Relaxed structures from a DFT study of interstitial Ge near the interface of HfO2/SiO2 on Si0.75Ge0.25(001) strained to Si

They can include metastable forms and reference structures, such as a clean host or a free molecule. Learned potentials proposed many of the starting structures, and made any amorphous part.

A periodic cell (Ge23H4Hf33O130Si100, charge +2), relaxed in r2SCAN:
290
Lattice="10.8885 0 0 0 10.8885 0 1.0626 -0.3853 38.1647" pbc="T T T"
O 2.841 2.777 0.117
Si 4.053 3.869 0.19
Si 1.998 7.052 0.249
O 8.305 8.151 0.155
Si 9.481 9.274 0.164
Si 4.068 9.402 0.23
Si 1.59 1.757 0.298
Si 7.509 1.807 0.441
Si 9.152 3.581 0.445
Si 7.205 6.984 0.366
Ge 2.823 0.062 1.506
Si 0.242 8.124 1.456
Si 8.515 0.059 1.598
Si 5.686 2.783 1.575
Si 3.081 5.516 1.609
Ge 5.589 8.2 1.584
Ge 0.061 2.755 1.741
Ge 8.312 5.394 1.697
Si 4.317 1.358 2.891
Si 9.806 6.796 2.934
Si 1.527 9.501 2.913
Ge 7.021 9.622 2.934
Ge 1.535 4.244 2.951
Si 9.745 1.308 3.14
Si 6.934 4.089 3.094
Si 4.33 6.839 3.064
Ge 2.929 2.744 4.272
Si 2.909 8.208 4.346
Ge 8.4 8.168 4.319
Si 5.614 0.037 4.351
Si 8.343 2.721 4.412
Si 0.19 5.515 4.418
Si 5.723 5.553 4.427
Si 0.196 10.776 4.378
Si 1.506 1.29 5.719
Si 6.994 1.345 5.724
Si 4.339 4.191 5.695
Si 1.543 6.878 5.725
Si 4.299 9.535 5.746
Si 9.714 4.117 5.763
Si 7.062 6.858 5.83
Si 9.725 9.506 5.777
Ge 8.357 0.002 7.14
Si 2.959 -0.022 7.17
Ge 5.711 2.734 7.154
Si 11.026 2.732 7.165
Ge 2.941 2.751 7.169
Si 8.412 5.488 7.178
Ge 2.908 5.572 7.168
Si 5.661 8.203 7.169
Ge 11.066 8.153 7.175
Si 9.713 1.361 8.562
Si 1.47 4.177 8.621
Ge 7.023 4.159 8.595
Si 4.337 6.849 8.588
Si 9.71 6.823 8.616
Si 7.022 9.528 8.575
Ge 1.549 9.558 8.581
Si 4.357 1.313 8.656
Si 11.023 0.003 9.943
Si 5.754 -0.024 10.016
Ge 8.358 2.706 9.99
Si 2.943 2.802 9.98
Si 5.632 5.485 9.988
Si 11.032 5.517 10.039
Ge 2.96 8.185 9.992
Si 8.357 8.19 9.974
Si 1.536 1.386 11.174
Si 9.686 4.115 11.343
Si 6.989 6.84 11.332
Si 4.37 9.555 11.341
Si 4.321 4.134 11.411
Si 1.565 6.829 11.379
Si 9.688 9.546 11.39
Si 7.013 1.356 11.452
Ge 2.962 0.114 12.548
Ge 11.055 2.666 12.591
Si 2.97 5.542 12.749
Ge 8.322 5.48 12.75
Si 11.09 8.193 12.727
Si 8.338 -0.025 12.846
Si 5.66 2.733 12.811
Ge 5.685 8.191 12.799
Ge 1.559 4.08 13.925
Si 1.644 9.605 13.91
Si 4.283 1.334 14.122
Si 9.767 1.32 14.106
Si 9.742 6.854 14.121
Si 6.974 4.104 14.214
Si 4.231 6.917 14.227
Ge 7.031 9.529 14.399
Si 0.54 0.175 15.344
Si 2.636 2.511 15.276
Si 10.919 5.219 15.283
Si 8.706 2.963 15.369
Si 3.248 8.771 15.396
Si 5.048 10.421 15.449
Si 5.821 5.758 15.499
Si 8.251 7.833 15.672
O 1.562 1.38 15.757
O 9.814 4.102 15.81
O 7.055 6.752 15.891
H 0.816 5.83 16.371
O 3.059 3.322 16.601
O 8.173 2.172 16.683
O 11.178 10.229 16.726
H 5.294 -0.026 16.849
O 2.454 8.635 16.841
O 5.084 5.429 16.901
O 8.898 8.075 17.147
Si 1.262 9.351 17.722
O 6.468 3.562 17.999
O 10.024 5.895 18.149
Si 7.84 2.715 18.187
Si 2.583 3.378 18.159
O 1.056 3.97 18.237
Si 5.307 4.65 18.305
Si 9.777 7.478 18.399
O 11.21 8.231 18.398
O 2.678 1.887 18.738
O 9.216 3.461 18.651
O 3.822 4.212 18.816
Si 10.491 4.483 18.833
O 1.962 10.262 18.845
O 7.398 1.513 19.138
O 5.96 5.568 19.456
Si 2.065 0.753 19.706
O 8.984 7.715 19.805
O 0.563 1.274 20.049
O 6.658 10.061 20.135
Si 7.518 0.536 20.418
O 10.72 4.742 20.39
O 9.121 0.266 20.557
O 2.934 0.56 21.039
Si 6.391 5.184 20.98
Si 10.376 1.028 21.21
O 7.833 4.517 21.226
Si 9.188 7.985 21.403
Hf 5.991 8.799 21.485
O 5.282 4.149 21.589
O 6.391 6.659 21.67
O 10.371 8.946 21.717
O 7.079 1.193 21.813
O 3.247 5.743 21.814
O 10.02 2.413 22.05
Hf 9.707 4.455 22.009
O 4.142 8.216 22.023
O 9.315 6.575 22.248
O 7.855 8.576 22.225
O 2.853 3.125 22.318
Si 3.885 4.353 22.348
O 1.543 7.684 22.297
O 11.018 0.267 22.489
Si 3.007 7.172 22.519
O 5.373 10.277 22.736
Hf 3.152 1.022 22.96
O 11.29 4.807 23.301
Hf 0.687 9.22 23.274
O 2.574 9.941 23.442
Hf 7.575 6.636 23.505
Hf 6.574 0.837 23.704
O 4.903 1.954 23.747
O 1.581 1.799 23.883
O 3.834 4.589 24.003
O 6.466 5.001 23.97
Hf 10.426 1.524 24.116
O 8.856 4.852 24.104
O 8.402 1.973 24.161
O 3.34 7.197 24.195
O 5.871 7.611 24.193
Hf 1.841 3.815 24.326
Hf 4.426 9.183 24.285
O 11.458 7.813 24.808
Hf 10.427 6.02 24.891
O 8.731 7.445 24.949
O 10.63 10.585 24.885
O 6.211 10.133 25.049
Hf 5.031 5.912 25.134
O 3.707 0.327 25.205
Hf 7.496 3.595 25.166
O 10.992 3.064 25.408
O 1.375 5.465 25.623
O 6.577 1.657 25.709
Hf 4.538 2.191 25.881
O 2.709 2.996 26.05
O 5.581 4.001 26.081
Hf 2.148 7.304 26.159
O 3.707 8.76 26.184
O 6.696 6.255 26.47
O 3.753 6.012 26.66
O 8.595 9.754 26.677
O 9.783 5.975 26.764
Hf 6.81 -0.266 26.913
Hf 8.29 7.572 26.94
Hf 10.512 10.405 26.936
O 1.445 0.762 27.001
O 1.269 9.104 27.017
O 7.989 3.74 27.059
Hf 3.009 10.462 27.051
O 9.915 1.439 27.177
Hf 0.927 2.701 27.3
O 4.68 0.872 27.506
O 6.491 8.789 27.708
Hf 6.499 4.899 28.038
O 1.929 6.882 28.221
O 9.964 7.925 28.175
O 7.258 1.109 28.348
O 10.381 3.892 28.357
Hf 8.866 2.476 28.522
O 2.231 3.77 28.47
O 4.893 3.642 28.596
Hf 3.366 5.454 28.634
O 8.013 6.151 28.701
Hf 9.945 5.835 28.895
O 5.212 6.364 28.999
O 2.759 9.697 29.01
O 10.609 10.316 29.024
Hf 0.825 8.495 29.119
Hf 5.587 1.859 29.344
O 0.914 1.846 29.503
Hf 5.761 8.302 29.533
O 7.285 3.447 29.552
O 5.395 10.45 29.801
O 3.723 1.481 30.055
Hf 2.349 2.945 30.342
O 11.055 6.922 30.271
O 9.262 1.859 30.427
O 2.895 5.096 30.529
O 7.378 8.183 30.517
Hf 10.888 0.471 30.728
Hf 3.593 10.334 30.657
O 9.522 4.643 30.889
O 4.393 8.44 31.039
O 0.919 9.344 31.033
O 5.846 2.474 31.388
Hf 7.917 3.218 31.53
O 1.94 0.837 31.757
O 1.047 3.67 31.799
Si 10.567 4.484 32.098
Si 7.699 8.391 32.083
O 3.493 3.361 32.219
O 7.067 4.905 32.221
Hf 11.15 7.845 32.264
O 9.873 0.07 32.429
O 2.379 7.194 32.411
O 9.159 7.834 32.372
O 7.443 9.939 32.457
Hf 2.5 5.165 32.585
Si 4.823 2.581 32.652
O 7.801 1.696 32.802
O 11.219 5.793 32.773
O 6.488 7.573 32.901
O 3.215 9.819 32.855
Si 8.398 0.227 33.058
Si 2.745 0.455 33.135
O 4.253 1.11 33.067
O 4.713 5.921 33.087
Hf 4.048 7.932 33.087
O 9.754 3.564 33.208
Si 6.362 5.92 33.22
O 5.431 3.31 33.989
O 11.211 8.69 34.077
O 1.922 0.76 34.462
O 2.417 5.159 34.565
O 7.176 5.822 34.644
O 8.254 0.036 34.692
Si 9.969 3.414 34.852
O 3.414 7.582 34.971
O 11.494 2.869 35.221
O 8.789 2.486 35.43
O 9.63 4.888 35.421
O 9.262 7.448 35.408
O 3.479 2.53 35.506
Si 5.104 2.783 35.499
Si 10.766 8.109 35.493
Si 1.945 1.95 35.559
Si 8.484 6.039 35.579
Si 2.435 6.418 35.564
Si 7.794 1.22 35.676
O 6.183 1.555 35.668
O 11.827 6.96 35.913
O 5.44 3.779 36.768
O 10.809 9.2 36.75
O 1.844 1.265 37.041
O 2.859 5.832 37.046
O 7.866 5.968 37.097
O 8.102 0.748 37.198
H 5.774 9.596 37.191
H 10.755 3.653 37.32
O 4.008 7.918 37.965

A periodic cell (Ge23H4Hf33O130Si100), relaxed in r2SCAN:
290
Lattice="10.8885 0 0 0 10.8885 0 1.0626 -0.3853 38.1647" pbc="T T T"
O 2.829 2.786 0.068
O 8.321 8.129 0.109
Si 4.043 3.877 0.195
Si 9.483 9.27 0.183
Si 4.054 9.424 0.249
Si 1.579 1.768 0.305
Si 2.002 7.093 0.269
Si 7.208 6.979 0.384
Si 7.491 1.809 0.454
Si 9.104 3.595 0.453
Ge 2.784 0.061 1.524
Si 0.241 8.142 1.502
Si 8.543 0.076 1.595
Si 5.672 2.791 1.564
Si 3.093 5.553 1.599
Ge 5.576 8.191 1.579
Ge 10.921 2.78 1.715
Ge 8.264 5.384 1.748
Si 4.303 1.382 2.872
Ge 1.446 4.358 2.864
Ge 7.098 9.557 2.895
Si 9.794 6.787 2.953
Si 1.51 9.523 2.982
Si 6.881 4.063 3.15
Si 4.342 6.838 3.095
Si 9.781 1.308 3.155
Ge 2.67 2.84 4.289
Si 8.364 2.714 4.415
Si 0.176 5.536 4.446
Ge 8.417 8.146 4.354
Si 2.904 8.193 4.37
Si 5.683 10.748 4.355
Si 5.651 5.504 4.495
Si 0.235 10.841 4.468
Ge 4.784 1.924 5.197
Si 1.517 1.386 5.812
Si 7.067 1.354 5.772
Si 9.736 4.094 5.788
Si 4.249 4.192 5.791
Si 7.04 6.835 5.833
Si 1.557 6.868 5.772
Si 4.309 9.483 5.78
Si 9.749 9.508 5.793
Si 3.052 0.131 7.091
Ge 8.386 -0.04 7.199
Si 11.061 2.729 7.2
Ge 2.865 5.504 7.213
Si 8.446 5.511 7.169
Ge 0.22 8.19 7.201
Si 5.652 8.157 7.207
Ge 5.694 2.794 7.368
Ge 1.641 9.643 8.526
Si 9.736 1.363 8.582
Si 1.526 4.09 8.585
Si 4.31 6.812 8.597
Si 9.754 6.829 8.613
Si 6.994 9.515 8.6
Si 4.302 1.377 8.668
Ge 7.108 4.224 8.662
Si 11.061 -0.004 9.936
Si 5.688 0.01 9.984
Ge 8.383 2.688 10.022
Si 2.935 2.792 9.951
Si 5.628 5.492 10.015
Si 11.094 5.452 9.976
Ge 2.956 8.195 9.975
Si 8.366 8.182 9.973
Si 1.548 1.395 11.18
Si 9.719 4.119 11.337
Si 1.564 6.814 11.348
Si 6.993 6.846 11.341
Si 4.371 9.55 11.332
Si 6.993 1.338 11.439
Si 4.309 4.106 11.399
Si 9.705 9.547 11.376
Ge 2.962 0.106 12.547
Ge 11.064 2.66 12.598
Si 2.977 5.539 12.731
Ge 8.332 5.472 12.733
Si 11.097 8.18 12.711
Si 8.342 -0.026 12.831
Si 5.656 2.724 12.806
Ge 5.685 8.196 12.799
Ge 1.572 4.077 13.926
Si 1.646 9.594 13.91
Si 4.286 1.322 14.122
Si 9.767 1.317 14.104
Si 9.745 6.848 14.111
Si 6.982 4.099 14.197
Si 4.236 6.907 14.22
Ge 7.036 9.531 14.393
Si 0.544 0.174 15.335
Si 2.641 2.499 15.268
Si 10.92 5.212 15.269
Si 8.71 2.967 15.354
Si 3.256 8.762 15.389
Si 5.052 10.413 15.449
Si 5.836 5.755 15.479
Si 8.249 7.83 15.655
O 1.563 1.377 15.781
O 9.818 4.099 15.834
O 7.06 6.746 15.92
H 0.798 5.824 16.375
O 3.073 3.301 16.611
O 8.168 2.191 16.688
O 11.183 10.237 16.737
H 5.286 -0.045 16.858
O 5.104 5.406 16.895
O 2.465 8.631 16.855
O 8.897 8.073 17.149
Si 1.268 9.349 17.708
O 6.465 3.547 18.075
Si 7.849 2.712 18.185
Si 2.591 3.373 18.152
O 10.027 5.898 18.178
O 1.062 3.959 18.255
Si 5.304 4.65 18.299
Si 9.781 7.487 18.385
O 11.212 8.239 18.413
O 9.219 3.458 18.682
O 2.69 1.893 18.77
O 3.819 4.219 18.826
Si 10.498 4.478 18.827
O 1.96 10.254 18.859
O 7.437 1.491 19.136
O 5.942 5.58 19.463
Si 2.063 0.746 19.701
O 8.989 7.721 19.81
O 0.561 1.27 20.057
O 6.662 10.057 20.146
Si 7.526 0.532 20.419
O 10.727 4.73 20.397
O 9.122 0.245 20.6
Si 6.381 5.181 20.974
O 2.922 0.554 21.051
Si 10.383 1.022 21.219
O 7.824 4.522 21.242
Si 9.187 7.98 21.401
Hf 5.992 8.788 21.477
O 5.278 4.145 21.597
O 6.378 6.651 21.681
O 7.071 1.196 21.812
O 3.243 5.743 21.822
O 10.358 8.944 21.751
Hf 9.708 4.451 21.997
O 4.139 8.216 22.042
O 10.021 2.405 22.065
O 7.848 8.562 22.228
O 2.844 3.126 22.327
Si 3.88 4.35 22.35
O 9.316 6.57 22.255
O 1.54 7.683 22.309
O 11.037 0.269 22.499
Si 3.003 7.17 22.528
O 5.38 10.266 22.737
Hf 3.142 1.018 22.958
O 11.285 4.802 23.308
Hf 0.685 9.221 23.286
Hf 7.573 6.625 23.501
O 2.576 9.938 23.454
Hf 6.57 0.834 23.698
O 4.898 1.948 23.745
O 1.581 1.799 23.896
O 3.83 4.586 24.008
O 6.461 4.994 23.975
Hf 10.425 1.524 24.119
O 8.851 4.85 24.114
O 8.399 1.967 24.166
O 3.336 7.192 24.204
O 5.869 7.603 24.203
Hf 1.837 3.814 24.331
Hf 4.429 9.178 24.285
O 11.454 7.813 24.819
Hf 10.422 6.019 24.893
O 10.623 10.583 24.89
O 8.724 7.442 24.95
Hf 5.029 5.908 25.139
O 6.211 10.131 25.05
O 3.708 0.324 25.212
Hf 7.494 3.591 25.167
O 10.989 3.061 25.415
O 1.371 5.465 25.627
O 6.572 1.654 25.708
Hf 4.534 2.186 25.88
O 2.708 2.995 26.056
O 5.579 3.997 26.085
Hf 2.147 7.302 26.165
O 3.706 8.758 26.188
O 6.692 6.254 26.475
O 3.751 6.008 26.663
O 8.59 9.754 26.681
O 9.781 5.978 26.766
Hf 6.806 -0.263 26.915
Hf 8.287 7.571 26.942
Hf 10.509 10.402 26.943
O 1.443 0.758 26.998
O 1.269 9.103 27.023
O 7.988 3.741 27.059
Hf 3.007 10.459 27.057
O 9.912 1.435 27.181
Hf 0.928 2.698 27.309
O 4.681 0.87 27.507
O 6.482 8.793 27.707
Hf 6.499 4.897 28.043
O 1.937 6.888 28.226
O 9.962 7.929 28.175
O 7.258 1.113 28.347
O 10.38 3.895 28.353
Hf 8.867 2.477 28.527
O 2.229 3.774 28.47
O 4.893 3.647 28.6
Hf 3.367 5.453 28.644
O 8.011 6.154 28.7
Hf 9.943 5.835 28.903
O 5.214 6.366 29
O 2.756 9.706 29.018
O 10.607 10.317 29.026
Hf 0.822 8.494 29.129
Hf 5.587 1.863 29.352
O 0.912 1.848 29.493
Hf 5.753 8.306 29.536
O 7.287 3.452 29.551
O 5.4 10.462 29.807
O 3.718 1.488 30.043
Hf 2.345 2.948 30.347
O 11.059 6.916 30.264
O 9.268 1.866 30.423
O 2.897 5.091 30.531
O 7.371 8.179 30.511
Hf 10.887 0.472 30.734
Hf 3.598 10.344 30.667
O 9.522 4.652 30.877
O 4.386 8.447 31.032
O 0.902 9.342 31.037
O 5.835 2.49 31.381
Hf 7.915 3.226 31.54
O 1.934 0.837 31.744
O 1.038 3.668 31.794
Si 10.559 4.484 32.095
Si 7.695 8.383 32.08
O 3.481 3.356 32.219
O 7.061 4.913 32.214
Hf 11.148 7.847 32.286
O 9.864 0.076 32.423
O 2.374 7.19 32.404
O 9.155 7.821 32.35
O 7.445 9.932 32.444
Hf 2.495 5.162 32.604
Si 4.816 2.581 32.654
O 7.783 1.685 32.769
O 11.217 5.79 32.77
O 3.197 9.817 32.844
O 6.481 7.573 32.895
O 4.25 1.095 33.025
Si 8.387 0.226 33.059
Si 2.735 0.455 33.132
O 4.707 5.923 33.079
Hf 4.037 7.93 33.1
O 9.732 3.561 33.185
Si 6.356 5.92 33.228
O 5.427 3.305 33.982
O 11.183 8.707 34.073
O 1.906 0.764 34.446
O 2.429 5.165 34.567
O 7.162 5.825 34.644
O 8.235 0.04 34.681
Si 9.954 3.413 34.847
O 3.396 7.586 34.956
O 11.484 2.87 35.182
O 8.765 2.485 35.391
O 9.618 4.896 35.379
O 9.241 7.455 35.377
O 3.467 2.529 35.456
Si 5.093 2.787 35.507
Si 10.743 8.118 35.5
O 6.169 1.552 35.649
Si 1.934 1.952 35.559
Si 8.473 6.043 35.591
Si 2.421 6.423 35.581
Si 7.78 1.218 35.688
O 11.797 6.944 35.852
O 10.817 9.191 36.749
O 5.422 3.791 36.75
O 1.838 1.27 37.024
O 2.829 5.867 37.056
O 7.875 5.957 37.098
O 8.106 0.745 37.189
H 5.768 9.633 37.218
H 10.671 3.663 37.308
O 4.004 7.945 37.92

A periodic cell (Ge23H4Hf33O130Si100, charge +1, net moment 1 μB), relaxed in r2SCAN:
290
Lattice="10.8885 0 0 0 10.8885 0 1.0626 -0.3853 38.1647" pbc="T T T"
O 2.841 2.775 0.09
O 8.307 8.14 0.139
Si 4.052 3.867 0.197
Si 9.477 9.271 0.176
Si 4.068 9.395 0.235
Si 1.591 1.756 0.302
Si 2.005 7.059 0.251
Si 7.51 1.807 0.445
Si 9.148 3.579 0.449
Si 7.201 6.98 0.38
Ge 2.825 0.057 1.501
Si 0.243 8.121 1.461
Si 8.506 0.055 1.604
Si 5.691 2.78 1.573
Si 3.082 5.524 1.604
Ge 5.581 8.19 1.599
Ge 0.061 2.76 1.74
Ge 8.302 5.386 1.71
Si 4.316 1.365 2.877
Ge 1.543 4.248 2.938
Si 9.803 6.79 2.939
Si 1.529 9.499 2.914
Ge 7.013 9.618 2.945
Si 9.743 1.309 3.14
Si 6.915 4.091 3.112
Si 4.335 6.819 3.083
Ge 2.927 2.742 4.25
Ge 8.384 8.15 4.327
Si 2.91 8.203 4.345
Si 5.611 0.047 4.351
Si 8.338 2.72 4.415
Si 0.201 5.516 4.415
Si 0.181 10.759 4.377
Si 5.653 5.486 4.478
Si 1.52 1.3 5.648
Si 6.986 1.353 5.738
Si 1.552 6.876 5.734
Si 4.301 9.535 5.743
Si 4.255 4.108 5.762
Si 9.717 4.12 5.761
Si 7.034 6.827 5.817
Si 9.713 9.494 5.777
Ge 8.355 0 7.139
Si 2.96 -0.019 7.184
Ge 5.665 2.715 7.159
Si 11.036 2.735 7.176
Ge 2.9 5.544 7.168
Si 8.401 5.482 7.173
Ge 11.062 8.149 7.174
Si 5.661 8.192 7.164
Ge 2.756 2.566 7.331
Si 9.719 1.362 8.556
Ge 7.008 4.141 8.577
Si 1.467 4.218 8.648
Si 4.327 6.84 8.575
Si 9.7 6.822 8.61
Si 7.028 9.516 8.569
Ge 1.546 9.558 8.576
Si 4.387 1.294 8.691
Si 11.026 0.005 9.937
Si 5.786 -0.038 10.023
Ge 8.357 2.708 9.978
Si 2.947 2.798 9.973
Si 5.63 5.48 9.976
Si 11.021 5.541 10.045
Ge 2.965 8.185 9.983
Si 8.356 8.185 9.97
Si 1.54 1.39 11.164
Si 9.684 4.118 11.335
Si 6.983 6.835 11.322
Si 4.376 9.555 11.334
Si 4.322 4.134 11.413
Si 1.57 6.84 11.382
Si 9.691 9.546 11.384
Si 7.029 1.357 11.457
Ge 2.967 0.118 12.538
Ge 11.059 2.67 12.579
Si 2.975 5.547 12.747
Ge 8.321 5.481 12.74
Si 11.094 8.2 12.728
Si 8.349 -0.023 12.848
Si 5.669 2.736 12.807
Ge 5.683 8.188 12.793
Ge 1.562 4.08 13.919
Si 1.651 9.613 13.909
Si 4.289 1.337 14.114
Si 9.778 1.325 14.104
Si 9.743 6.854 14.114
Si 6.981 4.106 14.209
Si 4.233 6.917 14.227
Ge 7.032 9.528 14.39
Si 0.551 0.185 15.341
Si 2.643 2.513 15.268
Si 10.922 5.221 15.272
Si 8.714 2.971 15.36
Si 3.256 8.775 15.392
Si 5.053 10.425 15.442
Si 5.829 5.759 15.491
Si 8.25 7.834 15.663
O 1.574 1.385 15.774
O 9.821 4.106 15.823
O 7.058 6.752 15.908
H 0.813 5.833 16.366
O 3.069 3.324 16.6
O 8.175 2.185 16.681
O 11.185 10.241 16.731
H 5.296 -0.023 16.845
O 2.462 8.641 16.846
O 5.097 5.418 16.9
O 8.899 8.079 17.146
Si 1.268 9.356 17.714
O 6.466 3.55 18.038
Si 7.849 2.714 18.183
Si 2.589 3.38 18.15
O 1.062 3.97 18.241
O 10.028 5.901 18.161
Si 5.309 4.649 18.303
Si 9.781 7.487 18.389
O 11.214 8.24 18.401
O 2.683 1.892 18.743
O 9.219 3.464 18.663
O 3.822 4.216 18.821
Si 10.497 4.485 18.827
O 1.964 10.261 18.852
O 7.43 1.497 19.13
O 5.956 5.574 19.459
Si 2.068 0.756 19.7
O 8.991 7.724 19.805
O 0.566 1.277 20.051
O 6.665 10.061 20.139
Si 7.527 0.536 20.417
O 10.726 4.738 20.391
O 9.127 0.257 20.581
O 2.934 0.566 21.04
Si 6.39 5.184 20.977
Si 10.384 1.029 21.214
O 7.833 4.521 21.234
Si 9.192 7.986 21.4
Hf 5.996 8.796 21.48
O 5.284 4.15 21.592
O 6.389 6.658 21.673
O 10.368 8.948 21.733
O 7.077 1.2 21.808
O 3.249 5.746 21.816
Hf 9.712 4.456 22.002
O 4.144 8.219 22.029
O 10.025 2.412 22.057
O 9.319 6.576 22.248
O 7.856 8.573 22.225
O 2.852 3.129 22.321
Si 3.886 4.355 22.348
O 1.546 7.687 22.301
O 11.034 0.272 22.493
Si 3.01 7.175 22.522
O 5.381 10.274 22.735
Hf 3.15 1.024 22.956
O 11.292 4.808 23.303
Hf 0.691 9.223 23.279
O 2.58 9.944 23.445
Hf 7.579 6.634 23.502
Hf 6.576 0.84 23.698
O 4.904 1.954 23.744
O 1.585 1.803 23.889
O 3.836 4.592 24.004
O 6.467 5.001 23.971
Hf 10.43 1.527 24.117
O 8.858 4.855 24.107
O 8.404 1.973 24.161
O 3.343 7.198 24.197
O 5.874 7.611 24.196
Hf 1.843 3.818 24.328
Hf 4.431 9.185 24.284
O 11.461 7.816 24.812
Hf 10.428 6.022 24.891
O 8.732 7.447 24.948
O 10.63 10.587 24.886
O 6.215 10.136 25.047
Hf 5.034 5.914 25.135
O 3.711 0.329 25.207
Hf 7.498 3.597 25.165
O 10.994 3.066 25.41
O 1.377 5.468 25.624
O 6.578 1.659 25.706
Hf 4.54 2.191 25.879
O 2.713 2.999 26.052
O 5.584 4.002 26.081
Hf 2.152 7.306 26.161
O 3.711 8.762 26.184
O 6.698 6.258 26.471
O 3.756 6.013 26.659
O 8.596 9.757 26.677
O 9.786 5.979 26.764
Hf 6.812 -0.261 26.913
Hf 8.292 7.575 26.94
Hf 10.515 10.407 26.939
O 1.447 0.763 26.998
O 1.273 9.106 27.019
O 7.992 3.743 27.058
Hf 3.012 10.463 27.054
O 9.917 1.44 27.178
Hf 0.931 2.703 27.304
O 4.685 0.874 27.505
O 6.49 8.795 27.706
Hf 6.503 4.901 28.039
O 1.937 6.888 28.222
O 9.967 7.93 28.174
O 7.261 1.114 28.346
O 10.384 3.897 28.355
Hf 8.87 2.479 28.524
O 2.234 3.775 28.469
O 4.897 3.647 28.596
Hf 3.37 5.456 28.637
O 8.016 6.156 28.7
Hf 9.948 5.838 28.899
O 5.216 6.368 28.997
O 2.762 9.704 29.013
O 10.612 10.319 29.023
Hf 0.827 8.497 29.124
Hf 5.591 1.864 29.347
O 0.917 1.85 29.497
Hf 5.759 8.307 29.534
O 7.289 3.452 29.55
O 5.401 10.46 29.804
O 3.724 1.488 30.048
Hf 2.35 2.949 30.344
O 11.06 6.922 30.267
O 9.268 1.865 30.424
O 2.9 5.096 30.527
O 7.376 8.182 30.514
Hf 10.891 0.474 30.729
Hf 3.599 10.342 30.662
O 9.524 4.651 30.884
O 4.393 8.448 31.036
O 0.914 9.346 31.034
O 5.844 2.485 31.385
Hf 7.919 3.225 31.535
O 1.94 0.841 31.75
O 1.045 3.674 31.795
Si 10.566 4.488 32.097
Si 7.699 8.389 32.081
O 3.49 3.362 32.218
O 7.066 4.912 32.217
Hf 11.151 7.85 32.275
O 9.872 0.073 32.423
O 2.38 7.196 32.404
O 9.159 7.831 32.36
O 7.446 9.938 32.449
Hf 2.5 5.168 32.591
Si 4.822 2.584 32.654
O 7.797 1.693 32.784
O 11.22 5.796 32.77
O 3.208 9.821 32.849
O 6.487 7.575 32.9
O 4.254 1.105 33.045
Si 8.396 0.228 33.057
Si 2.743 0.459 33.133
O 4.712 5.924 33.083
Hf 4.045 7.934 33.094
O 9.747 3.568 33.199
Si 6.361 5.922 33.225
O 5.432 3.309 33.987
O 11.198 8.699 34.077
O 1.917 0.765 34.454
O 2.418 5.164 34.561
O 7.172 5.822 34.644
O 8.25 0.04 34.685
Si 9.965 3.417 34.852
O 3.405 7.583 34.961
O 11.492 2.871 35.203
O 8.78 2.487 35.41
O 9.625 4.893 35.409
O 9.252 7.451 35.394
O 3.477 2.531 35.483
Si 5.103 2.784 35.505
Si 10.754 8.115 35.499
Si 1.943 1.953 35.561
Si 8.478 6.041 35.589
Si 2.427 6.42 35.57
Si 7.791 1.22 35.681
O 6.179 1.551 35.655
O 11.814 6.956 35.889
O 5.44 3.779 36.764
O 10.804 9.197 36.752
O 1.845 1.266 37.033
O 2.848 5.838 37.042
O 7.865 5.968 37.1
O 8.109 0.749 37.192
H 5.79 9.589 37.203
H 10.741 3.651 37.318
O 4.01 7.919 37.933
